{"compound": "WPtAu", "space_group": "P4/nmm", "system": "(1 0 1) slab, 8.1 Å film", "method": "vdW-DF3-opt2", "remark": "doubtful: it includes the strain energy of another functional's geometry", "surface energy per unit area [J/m²]": 2.15}